Computed values

InGaZnO4 (P2/m), W on In's site next to interstitial O, Ga and Zn ordered in rows, charge +1, on the In site with 6 O at 2.17 to 2.23 Å, atom: W with 7 O at 1.82 to 2.18 Å, part of the defect | r2SCAN ΔSCF (remark: such values missed their lab check, which had only other elements) | initial-state component of the W 4f XPS chemical shift, referenced to tungsten substituting for gallium in the +3 charge state -1.27 eV